When HfPtS₄ in P2/m ((100)-plane biaxial strain: -3.6%, cell clamped out of plane) is calculated with r²SCAN+rVV10, the directionally averaged hole effective mass (harmonic mean) is 0.585 mₑ, the strain energy E_s is 31.59 meV per atom and the average in-plane stress (tensile positive) is -7.152 GPa. We ran LDA on a sheet of HfZrP₂I₂ (remark: without LO-TO splitting) and found that its maximum zone-center phonon frequency (no LO-TO splitting) is 343 1/cm.